Simulation summary

| Compound | Symmetry | Theory | Result |
|---|---|---|---|
| HgPb2SSe2 | #107 | HSE06 | density of states within about 0.2 eV of the Fermi energy 0.085 states/eV per atom |
| Cu2EuBaSe2F2 | #99 | MS-PBEl | net magnetization 0.87 μB per atom |